r2SCAN+rVV10 gives the band of the in-plane vibration of H bonded to three Ru (the higher in wavenumber of 2 such; one mode per cell) at the reacting site before the step C5H5* + H* → CpH (earlier: CpH dissociates at a bond to H) on clean Ru(0001) surface (1.0 nm² per periodic cell) (remark: such values missed their lab check in r2SCAN+rVV10) a harm. freq. of 936 cm-1 and a harmonic wavenumber with deuterium substituted for hydrogen of 663 cm-1.

PBE0-D3(BJ) on r2SCAN+rVV10 geometries predicts that one HF molecule in GeSe2 in the amorphous state (bottleneck geometry for a single cell: centre to nearest atom of the empty glass 2.47 Å, shortest guest–glass separation H···Se 2.36 Å) (remark: not checked against measurements; a learned potential made the glass; what the saddle joins is unconfirmed; the top is approximate, as no saddle converged) has a permeation activation energy EP (maximum along the most favorable pathway through the glass, measured from the free gas) of 0.01 eV and an energy barrier for diffusion along the easiest path through the glass (highest point minus lowest-energy site) of 0.50 eV.

DD-RSH-CAM gives interstitial K in ferroelectric LiNbO3 (R3c) (remark: a lower state may be missing; the guest may have taken a host atom's site; this method missed its lab check on levels) a PL FWHM (300 K, hole capture, initial charge 0) of 0.45 eV.

HSE06 ΔSCF on r2SCAN+rVV10 geometries gives a surface O atom (bonded to Si; accepting 3 H bonds from N; level with the adsorbate-free surface's top heavy atom) beside reacted Ta(NMe2)5 (turned into C10H31N5Ta (with H from the slab, with no bond to the surface)) on β-Si3N4(0001) slab terminated by 6.0 OH and 6.0 NH per square nanometer of surface (adsorbate coverage of 0.67 per nm²) (remark: its lab check passed, but had no case like this; the surface is metastable, as it has a lower form; other products may be lower) a BE(O 1s) relative to E_vac of the surface prior to adsorption (single-line experimental calibration) of 534.93 eV.